Calculated properties

r2SCAN gives hexagonal Zn3Pd4La2Ge3 (P6/mmm) a density of states within about 0.4 eV of the Fermi level of 0.403 states/eV per atom.

PBE predicts that MoB2 (P63/mmc) has a density of states within about 0.4 eV of the Fermi level of 0.295 states/eV per atom.

PBE gives hexagonal VWO4 (P-6m2) (remark: doubtful: the run may have ended in a false, metastable or unconverged electronic or spin state) a density of states within about 0.4 eV of the Fermi level of 0.348 states/eV per atom and a largest spin moment on one atom of 0.000 μB.

r2SCAN gives iron incorporated on the platinum sublattice in hexagonal PtBaSb (P-6m2) (substituted fraction x = 1/8) a density of states within about 0.4 eV of the Fermi level of 0.478 states/eV per atom, a spin polarisation near the Fermi level of -7.13 %, a net spin moment of the cell of 3.614 μB and a largest spin moment on one atom of 3.091 μB.

WC gives tetragonal ScGaPN (I-4m2) (remark: doubtful: the average over energy may be far from the value at the Fermi level itself, and can even change the other way) a density of states within about 0.4 eV of the Fermi level of 0.212 states/eV per atom.

PBEsol gives a neutral hydrogen interstitial defect in rhombohedral AuPd (R-3m) (32-atom supercell) a density of states within about 0.4 eV of the Fermi level of 0.586 states/eV per atom.

PBEsol predicts that bromine incorporated on the sulfur sublattice in orthorhombic CrCs2S2 (Ibam) (25% Br doping) (remark: doubtful) has a density of states within about 0.4 eV of the Fermi level of 0.271 states/eV per atom and a spin polarisation near the Fermi level of 97.07 %.

r2SCAN predicts that monoclinic ordered PtGe0.125Si0.875 (Pm) has a density of states within about 0.4 eV of the Fermi level of 0.232 states/eV per atom.

PBEsol predicts that Fe substituting for Ni in NiSi2 (Fm-3m) (1 in 16) (remark: doubtful) has a density of states within about 0.4 eV of the Fermi level of 0.290 states/eV per atom.

PBE gives a neutral aluminum-site vacancy in trigonal AlW2Hf2C3 (P-3m1) (48-atom supercell) a density of states within about 0.4 eV of the Fermi level of 0.361 states/eV per atom.

WC predicts that cubic Al4In3Sr11 (Fm-3m) has a density of states within about 0.4 eV of the Fermi level of 0.727 states/eV per atom.

LDA predicts that cubic Fe (Fm-3m) has a density of states within about 0.4 eV of the Fermi level of 1.597 states/eV per atom and a largest spin moment on one atom of 0.008 μB. In the lab, Fe (γ (fcc)) shows an ordered moment of 0.7 μB (for Fe, precipitates in fcc copper, 1.5-4.6 K, neutron diffraction).